Calculated properties

thermal ALD cycle [RhCl(PF₃)₂]2/purge/NH₃/purge for Rh growth on Rh(100), doses: 10 Pa for 2 s then 100 Pa for 10 s, with 5 s purges by a mean-field microkinetic model on r2SCAN+rVV10//rev-vdW-DF2 (worse than guessing on published processes) (remark: this model missed its lab check; depends on steps whose barriers are unknown; saturation is unsure, as dense layers rebuild the surface; self-limited growth; not yet steady) -> net Rh deposition per ALD cycle at 400 °C 1.2 atoms/nm²